DFT results

HgBeS2 [Pna2_1] by DFT (r2SCAN) → highest polar longitudinal frequency 581 cm-1
Ag2VO(P2O7) [P21/c] by r²SCAN+U and HSE06 → highest polar longitudinal frequency 1211 cm-1
Bi2O2Se [C2/c] by r²SCAN and r²SCAN+rVV10 → highest polar longitudinal frequency 539 cm-1
NaBiO2 [C2/c] by DFT (r2SCAN) → highest polar longitudinal frequency 589 cm-1
CrSbF10 [P2_1/c] by r²SCAN+U+rVV10 and HSE06 → highest polar longitudinal frequency 862 cm-1
TlV5S8 [Cm] by r²SCAN and PBEsol+U → highest polar longitudinal frequency 408 cm-1
LiCrMo2O8 [P-1] by r²SCAN+U and HSE06 → highest polar longitudinal frequency 1019 cm-1
Sr2V3O9 [Cc] by r²SCAN+U and HSE06 → highest polar longitudinal frequency 978 cm-1
PbC10N2H8Br2 [C2/m] by r²SCAN and r²SCAN+rVV10 → highest polar longitudinal frequency 3198 cm-1
KMgP [P4/nmm] by DFT (r2SCAN) → highest polar longitudinal frequency 365 cm-1
β-SnF2 [P212121] by DFT (r2SCAN) → highest polar longitudinal frequency 511 cm-1
Na3BiO3 [I-43m] by DFT (r2SCAN) → highest polar longitudinal frequency 625 cm-1
Cs3Na2SnP3 [Cmce] by r²SCAN and r²SCAN+rVV10 → highest polar longitudinal frequency 313 cm-1
MgGeO3 [Pbca] by DFT (r2SCAN) → highest polar longitudinal frequency 921 cm-1
K2AuAsS4 [P21/m] by r²SCAN and r²SCAN+rVV10 → highest polar longitudinal frequency 469 cm-1
ZnMnF4 [Pnc2] by r²SCAN+U and HSE06 → highest polar longitudinal frequency 513 cm-1
alpha-MnMoO4 by r²SCAN+U and HSE06 → highest polar longitudinal frequency 992 cm-1
Sr2YAlS5 [Cmc2_1] by DFT (r2SCAN) → highest polar longitudinal frequency 519 cm-1
AgCuIn2Te4 [I-4] by r²SCAN and r²SCAN+rVV10 → highest polar longitudinal frequency 182 cm-1
monoclinic TcO2 by r²SCAN and HSE06 → highest polar longitudinal frequency 840 cm-1
SnNbF6 [C2/m] by r²SCAN and HSE06 (remark: has imaginary modes) → highest polar longitudinal frequency 624 cm-1
La7Mo7O30 [R-3] by PBEsol+U → highest polar longitudinal frequency 854 cm-1
KAuS [Cmcm] by r²SCAN and r²SCAN+rVV10 → highest polar longitudinal frequency 349 cm-1
CsNaTiO3 [Cmcm] by DFT (r2SCAN) → highest polar longitudinal frequency 847 cm-1
Ba2CrTaO6 [Fm-3m] by r²SCAN+U and HSE06 → highest polar longitudinal frequency 701 cm-1
NaMgCl3 [R-3] by DFT (r2SCAN) → highest polar longitudinal frequency 363 cm-1
ZrNbO4 [I41md] by PBEsol+U → highest polar longitudinal frequency 763 cm-1
SrAl4O7 [Pmn2_1] by DFT (r2SCAN) → highest polar longitudinal frequency 978 cm-1
2H delafossite CuInO2 by DFT (r2SCAN) → highest polar longitudinal frequency 715 cm-1
GaN [P4_2/mnm] by DFT (r2SCAN) → highest polar longitudinal frequency 783 cm-1; vs experiment: GaN (P63mc): zone-centre LO phonon = 92 meV
SrPdTeO6 [P312] by DFT (r2SCAN) → highest polar longitudinal frequency 690 cm-1
CuAu-ordered CuAlS2 by DFT (r2SCAN) → highest polar longitudinal frequency 503 cm-1